Simulation summary

compound  space group  theory  remark  photon energy at which the absorption coefficient reaches 1 μm⁻¹ [eV]
pertechnetyl fluoride  P-42_1m  r2SCAN+rVV10 with independent particles and HSE06's gap, where absorption reaches 1 per μm  by direct transitions alone, 0.36 eV above the indirect gap  3.93
Na2MgCdP2  Ibam  r2SCAN+rVV10 with independent particles and r2SCAN+rVV10's gap, where absorption reaches 1 per μm  -  1.59